First-principles data

crystal	symmetry	method	maximum principal index of refraction at λ = 532 nm
BiBO3	P21/c	r2SCAN with the gap of HSE06, with independent particles	2.13
GaSiO3	P-31m	r2SCAN with the gap of HSE06, with independent particles	1.85